At the PBEsol level, Ga substituting for Si (site 2 of 3) in Sn2Si3C5 [R3m] (1 in 9) (remark: doubtful) shows a ⟨dNN⟩ (dopant site, 4-fold coordination) of 2.085 Å.
At the r2SCAN level, alpha-ditantalum carbide (10-10) (film thickness 16.1 Å) shows a calculated electronic band gap of 0.00 eV. In experiments on bulk Ta2C (P-3m1), the band gap is 0 eV (a metal, no gap).
At the PBEsol level, a sheet of W2Te3S shows a mixing energy relative to isostructural WTe2 and WS2 sheets of 11.90 meV atom⁻¹.
At the LDA level, the Ge(As) defect (site 2 of 5) in rhombohedral As5In7P2 [R3m] (20% Ge substitution) (remark: doubtful) shows a total spin magnetic moment of the cell of 0.106 μB and a largest atomic spin magnetic moment of 0.031 μB.
According to PBE+D3(BJ), an ultrathin sheet of trigonal Ge2S3Se3Sn [P31m] (2 monolayers) has an average nearest-neighbor distance of 2.507 Å, a height difference Δz between the highest and lowest atoms of 8.859 Å and an average spacing between adjacent layers of 5.899 Å.
At the PET-OMat-S (machine-learned potential) level, the (111) surface of AuCu3-type ScIn3 [Pm-3m] (5.1 Å film) shows a surface energy of 0.59 J m-2.
According to PBEsol, an ultrathin sheet of trigonal MoSeTe [P-3m1] (2 monolayers) has an EA of 4.42 eV.
At the PBE+D3 level, the V(Si)^{×} defect (site 5 of 5) in trigonal C6Si5Sn [P3m1] (36-atom simulation cell) (remark: doubtful: the moment doesn't fit the electron count, so bands are partly filled on this k-mesh) shows a total spin magnetic moment of the cell of 1.125 μB and a largest atomic spin magnetic moment of 0.602 μB.
At the PBEsol level, tetragonal C3NbTa2 [I4/mmm] shows an a of 3.142 Å, a unit-cell parameter c of 13.35 Å, a volumetric mass density of 12.37 g/cm^3, an average nearest-neighbor distance of 2.206 Å and a shortest interatomic contact of 2.190 Å.
According to HSE06@PBE, beta-trisilicon tetranitride (0001) [P63/m] (film thickness 4.4 Å) has an EA of 4.15 eV. In the lab, Si3N4 (amorphous) shows an electron affinity of 2.1 eV.
At the PBE level, orthorhombic Ge2NiPt (100) [Pmn21] (film thickness 5.4 Å) shows a work function of 4.56 eV.
According to PBEsol, monoclinic C6NbTa2Ti3 [C2/m] (remark: doubtful: it includes the strain energy of another functional's geometry) has a formation energy of -0.81 eV/atom.
According to WC, the Zn(Co) defect in tetragonal Al2CoNi [P4/mmm] (1/8 substitution) has an electronic density of states near the Fermi level (within about 0.4 eV) of 0.486 states/eV per atom, a spin polarization near the Fermi level of 0.03 %, a total spin magnetic moment of the cell of 2.292 μB and a largest atomic spin magnetic moment of 0.477 μB.
At the PBEsol level, monoclinic PdSi2Ti (100) [P21/m] (film thickness 9.7 Å) shows a calculated electronic band gap of 0.00 eV.
At the MACE-MPA-0 (machine-learned potential) level, the V(Ti)^{×} defect in orthorhombic ordered Zr0.5Ti0.5Si [Pmc21] (32-atom supercell, elemental reference states) shows an E_form of 3.17 eV.
At the rev-vdW-DF2 level, TaMo4 [I4/m] shows an electronic density of states near the Fermi level (within about 0.2 eV) of 0.486 states/eV per atom.
At the HSE06@PBE level, h-magnesium monoxide (11-20) (film thickness 5.3 Å) shows a calculated minimum vertical band gap of 4.491 eV. As measured, bulk MgO (NaCl type, Fm-3m) has a band gap of 8.0 eV.
At the PBE+D3(BJ) level, monoclinic AgAl2Cu (010) [Cm] (film thickness 8.9 Å) shows a work function of 4.35 eV.
According to LDA, HfSSe [Cm] has a calculated electronic band gap of 0.36 eV.
According to r2SCAN+rVV10, the (11-20) surface of ZrNbN2 [P-6m2] (7.7 Å film) (remark: doubtful: it includes the strain energy of another functional's geometry) has a surface energy of 2.80 J m-2.
According to PBEsol, CoNiSi4 [P4/mmm] has an a of 3.775 Å, a unit-cell parameter c of 5.324 Å, a volumetric mass density of 5.033 g/cm^3, an average nearest-neighbor distance of 2.301 Å and a shortest interatomic contact of 2.297 Å.
At the LDA level, rhombohedral InO4ScZn [R3m] shows an a of 3.362 Å and a unit-cell parameter c of 26.05 Å.
According to PBE, β-germanium(II) telluride has a calculated electronic band gap of 0.37 eV. Experiment gives GeTe (amorphous) an optical gap of 0.7 eV (amorphous).
At the PET-MAD-S 1.6 (machine-learned potential) level, monoclinic CN3Nb2V2 [Cm] shows a lowest optical phonon frequency at Γ (imaginary shown as negative) of 120.1 cm^-1.